rev-vdW-DF2 predicts that a 5-atom Fe cluster on α-cristobalite SiO2(101) with 2.4 OSiMe3 and 2.4 OH per nm² (lowest form found, unreacted with the surface) (remark: the same calculation in r2SCAN+rVV10 missed its lab check; may include a change of the surface itself; an atom lies within the surface; rests on an intact structure that is metastable against reacting with the surface) has an energy per atom relative to the bulk metal of 2.37 eV, an average binding energy per atom of the supported cluster, free-atom reference (positive = bound) of 2.66 eV and a reaction energy for dissociation into adsorbed fragments of 3 and 2 atoms of 3.62 eV.

PBEsol gives a 2-atom Ta cluster on hydroxylated monoclinic HfO₂(1̄11), with 2.3 terminal OH and 2.3 bridging OH per nm² (lowest-energy configuration found, surface reaction allowed) (remark: the same calculation in r2SCAN+rVV10 missed its lab check; it reacts with the surface, and a lower structure may well be missing) an energy per atom relative to the bulk metal of 2.81 eV and an average binding energy per atom of the supported cluster, free-atom reference (positive = bound) of 6.12 eV.

PBEsol predicts that a cluster of 3 Mo atoms on the bare monoclinic WO₃(001) surface (most stable structure located, not reacted with the substrate) (remark: the same calculation in r2SCAN+rVV10 missed its lab check; may include a change of the surface itself; an atom lies within the surface; rests on an intact structure that is metastable against reacting with the surface) has an energy per atom relative to the bulk metal of 1.57 eV and an average binding energy per atom of the supported cluster, free-atom reference (positive = bound) of 5.55 eV.

rev-vdW-DF2 predicts that a 5-atom Ni cluster on bare wurtzite ZnO(10-10) (lowest form found, unreacted with the surface) (remark: the same calculation in r2SCAN+rVV10 missed its lab check) has an energy per atom relative to the bulk metal of 1.42 eV.

rev-vdW-DF2 gives a supported Al_5 cluster on NH₂- and NH-covered β-Si₃N₄(101̄0) (4.5 and 4.5 per nm², respectively) (most stable structure located, not reacted with the substrate) (remark: the same calculation in r2SCAN+rVV10 missed its lab check) an energy per atom relative to the bulk metal of 1.13 eV, an average binding energy per atom of the supported cluster, free-atom reference (positive = bound) of 2.21 eV and a reaction energy for dissociation into adsorbed fragments of 3 and 2 atoms of 1.66 eV.

r2SCAN+rVV10 gives a 4-atom Nb cluster on monolayer MoTe2 (lowest form found, unreacted with the surface) (remark: this method missed its lab check) an energy per atom relative to the bulk metal of 2.84 eV and an average binding energy per atom of the supported cluster, free-atom reference (positive = bound) of 3.92 eV.

r2SCAN+rVV10 gives a 5-atom Mg cluster on bare Si(100), with buckled dimers (p(2×2)) (lowest form found, unreacted with the surface) (remark: this method missed its lab check) an energy per atom relative to the bulk metal of -0.33 eV, an average binding energy per atom of the supported cluster, free-atom reference (positive = bound) of 2.15 eV and a reaction energy for dissociation into adsorbed fragments of 3 and 2 atoms of 0.26 eV.

PBEsol gives a 2-atom Zn cluster on bare C54-TiSi₂(001) (lowest-energy configuration found, surface reaction allowed) (remark: the same calculation in r2SCAN+rVV10 missed its lab check; it reacts with the surface, and a lower structure may well be missing; the thin slab distorts; the surface is metastable, as it has a lower form) an energy per atom relative to the bulk metal of 0.26 eV and an average binding energy per atom of the supported cluster, free-atom reference (positive = bound) of 1.33 eV.